First-principles data

| formula | case | functional | remark | result |
|---|---|---|---|---|
| H-covered Al0.25Ga0.75N(0001) | reaction Mg(C5H5)2(g) + H* → MgC5H5* + C5H6(g) (exchange with a surface group; the molecule's C atom bonds to the surface group's H atom, and the rest of the molecule stays on the surface) at a surface Ga atom, H on three top atoms in four, 1.04 nm² cell | ωB97M-V//r2SCAN+rVV10 | not checked against measurements; a higher saddle may lie on the way; a lower path may exist; crowded by its periodic images; one random arrangement of the alloy; other bonds change too | forward barrier from the beginning of the reaction path 1.35 eV; E_TS − E(separated reactants) 0.12 eV; E_b,rev referenced to the adsorbed products 0.41 eV |
| the gas-phase dissociative ionization e⁻ + IrCl3 → IrCl2 + Cl⁺ + 2 e⁻ | - | CCSD(T)//ωB97X-D3(BJ) | not checked against measurements | thermodynamic energy threshold E_thr at 0 K 15.29 eV |